Computed values

crystal	space group	method	result
Ag₂AlMg₄	R3̄m	DFT-r2SCAN	E_form -0.07 eV per atom
Ba₂Se₄Si	Ama2	r2SCAN+rVV10	E_form -1.66 eV per atom
AlTiZn₆	Cmmm	DFT-r2SCAN	C11 135 GPa; C12 75.4 GPa; C13 89.3 GPa; C22 155 GPa; C23 26.2 GPa; C33 196 GPa
Au₃Cu₂La₃	Cmcm	DFT-r2SCAN	real permittivity ε′ at 633 nm -8.1; ε″(633 nm) 12